Computed values

[HSEsol] Al₄CuCo₃ (P4/mmm), neutral copper antisite on the aluminum site (Cu_Al) (8-fold site), 32-atom cell: density of states within about 0.4 eV of the Fermi level = 0.200 states/eV per atom